crystal; space group; case; functional; ionization potential [eV]
RbGd2CuS4 (130); No. 63; a half layer of Cu termination above Rb, from the bulk band edges; DFT-HSE06; 4.79
Ag2Al2SeS3; C2; (110) surface, ending in S over Al, from the bulk band edges; DFT-r2SCAN; 6.34
Sr2RuO5 (101); No. 62; 2 O termination above Sr, O and Sr2RuO3, from the bulk band edges; DFT-r2SCAN; 4.28
SrCaTi2O6 (100); No. 26; O termination above Ti, from the bulk band edges; DFT-HSE06; 7.44
sinhalite (MgAlBO4); -; (121) facet, a half layer of O termination above 3 O, from the bulk band edges; DFT-r2SCAN; 8.22
BaSi(PO4)2 (11-2); No. 12; O termination above O and 2 O, from the bulk band edges; DFT-HSE06; 8.89
Mg3CdS4 (110); No. 215; Mg2S2 termination above MgCdS2, from the bulk band edges; DFT-HSE06; 7.03
half-Heusler YNiSb (111); -; Y termination above Ni, from the bulk band edges; DFT-r2SCAN; 3.07
BaZn2O3; Immm; (001) surface, ending in BaO over Zn, from the bulk band edges; DFT-r2SCAN; 2.95
Rb3Sb2Br9 (10-11); No. 164; a half layer of Br termination above RbBr, from the bulk band edges; DFT-HSE06; 5.78
K2GeAs2 (110); No. 72; K termination above As, from the bulk band edges; DFT-HSE06; 2.50
M'-LuTaO4 (010); No. 13; 2 O termination above Lu, from the bulk band edges; DFT-r2SCAN; 8.07